Computed values

formula	case	theory	remark	result
monoclinic HfO2(010) slab contacted on both sides by TiN(001), with a surplus of 3.7 O atoms nm⁻²	Ti atom (bonded to 1 O at 1.96 Å and 5 N at 2.07 to 2.16 Å; 2.0 Å from the defect's centre; in the electrode's outer plane) at an O vacancy (2.0 Å into the monoclinic HfO2(010) from the electrode's outer plane) in a stack	r2SCAN ΔSCF	atoms' shifts narrowly missed their lab check; one small model of the interface; includes a wider rearrangement of the stack; atoms move off their sites; the defect has rebonded away from its first site	ΔE_B(Ti 2p) relative to the same atom in the defect-free system -0.20 eV
antiferrodistortive SrTiO3	oxygen–strontium divacancy (Vac_O–Vac_Sr), charge 0, on the O site with 2 Ti at 1.96 Å and 4 Sr at 2.67 to 2.85 Å, atom: Ti with 5 O at 1.78 to 1.97 Å, 2.1 Å from the defect	r2SCAN ΔSCF	such values missed their lab check, which had only other elements	Ti 2p XPS chemical shift relative to the defect-free host -0.24 eV; Ti 2p initial-state CLS vs. defect-free bulk -0.35 eV; final-state relaxation contribution to the Ti 2p BE shift from the perfect-lattice value 0.11 eV
anatase (TiO2)	titanium-site zinc, charge -2, atom: Ti with 6 O at 1.86 to 2.03 Å, 3.0 Å from the defect	HSE06 ΔSCF on r2SCAN geometries	such values missed their lab check, which had only other elements	Ti 2p XPS chemical shift relative to the defect-free host -0.37 eV
TiN(111)/o-Hf0.5Zr0.5O2/TiN(111) capacitor with 5.6 excess O atoms/nm²	Ti atom (bonded to 3 N at 1.98 to 2.09 Å, 2 O at 2.17 to 2.18 Å and 1 Cl at 2.43 Å; bonded to the added Cl; in the electrode's outer plane that the polarization points away from) at Cl on O's site (1.6 Å into the orthorhombic Hf0.5Zr0.5O2 from the electrode's outer plane that the polarization points away from) in a stack	r2SCAN ΔSCF	atoms' shifts narrowly missed their lab check; one small model of the interface; the oxide has a head-to-head domain wall	ΔE_B(Ti 2p) relative to the same atom in the defect-free system -0.41 eV
baddeleyite-type HfO2	titanium–vacancy complex (Ti_Hf–Vac_O), charge +2, on the O site with 3 Hf at 2.04 to 2.14 Å, atom: Ti with 6 O at 1.90 to 2.24 Å, part of the defect	PBEsol ΔSCF on r2SCAN geometries	such values missed their lab check, which had only other elements; less sure, as charge may have moved towards the hole	Ti 2p core-level shift with respect to Ti_Hf in the 0 charge state 0.43 eV
monoclinic ZrO2(010) slab contacted on both sides by TiN(001), with a surplus of 5.5 O atoms nm⁻²	Ti atom (bonded to 1 O at 1.98 Å and 5 N at 2.09 to 2.14 Å; 2.2 Å from the defect's centre; in the electrode's outer plane) at an O vacancy (2.0 Å into the monoclinic ZrO2(010) from the electrode's outer plane) in a stack	PBEsol ΔSCF on r2SCAN geometries	atoms' shifts narrowly missed their lab check; one small model of the interface; includes a wider rearrangement of the stack; atoms move off their sites; the defect has rebonded away from its first site	ΔE_B(Ti 2p) relative to the same atom in the defect-free system -0.49 eV; Ti 2p core-level shift in the initial-state approximation, with respect to the same atom in the absence of the defect -0.45 eV; final-state contribution to the Ti 2p core-level shift relative to the same atom without the defect -0.04 eV
amorphous layers of HfO2 and SiO2 between TiN(001) contacts with 1.7 × 10¹⁴ cm⁻² of additional oxygen	Ti atom (bonded to 6 N at 1.89 to 2.28 Å; bonded to the added N; in the electrode's outer plane against the amorphous HfO2) at N on O's site (2.0 Å into the amorphous HfO2 from the electrode's outer plane) in a stack	PBEsol ΔSCF on r2SCAN geometries	atoms' shifts narrowly missed their lab check; one small model of the interface	ΔE_B(Ti 2p) relative to the same atom in the defect-free system 0.18 eV; Ti 2p core-level shift in the initial-state approximation, with respect to the same atom in the absence of the defect -0.13 eV; final-state contribution to the Ti 2p core-level shift relative to the same atom without the defect 0.31 eV